Computed values

crystal, symmetry, case, theory, "cost of the cheapest exchange of two atoms by a learned potential, in cells that it relaxed and DFT didn't [eV]", "height of the lowest other order in the smallest cells, or in any if it lies clearly below the crystal, by a learned potential, in cells that it relaxed and DFT didn't [meV per atom]"
RuRhAs₂, No. 31, pair: Rh Ru, a learned potential, -0.10, -14